| Compound | Symmetry | Case | Functional | Remark | Electron effective mass m* [m_0] |
|---|---|---|---|---|---|
| H2ILa | P-3m1 | ultrathin sheet, 1 layer thick | r2SCAN+D3(BJ)+SOC | - | 1.36 |
| Janus SnSSe | P3m1 | sheet, 5 layers | GLLB-SC | - | 0.37 |
| Au3S4Ta | P-43m | - | r2SCAN meta-GGA | - | 0.24 |
| AlB3Ga2N6 | P31m | - | LAK | doubtful | 0.57 |
| CoTeI | P21/m | - | TASK | doubtful | 0.56 |
| At2Sn | P63mc | - | HSE06 hybrid DFT | - | 0.20 |
| AgIn2NaTe4 | I-42m | - | HISS | - | 0.14 |
| AgAlMg2S4 | I-42m | - | DFT-LDA | - | 0.23 |
| BiGaPt2Zr2 | I-42d | - | DFT (PBEsol) | - | 0.82 |
| BrCs4F3 | Pmmm | - | rMS-RPBEl | - | 0.45 |
| AgBaInP2 | C2/m | - | r2SCAN+D4 | - | 0.16 |
| LiBa4Bi3O12 | Im-3m | - | mBJ | - | 0.46 |
| CaP2SrZn | Cmc21 | - | SCAN+rVV10 | - | 0.34 |
| K2Pd3Se4 | Fmmm | - | HSE06 hybrid DFT | - | 0.55 |
| SSeZr | Pmn21 | ultrathin sheet, 5-layer-thick film | r2SCAN+D3(BJ) | - | 0.71 |
| PtS5Se5Sn4 | Cm | - | r2SCAN+D3(BJ) | - | 0.41 |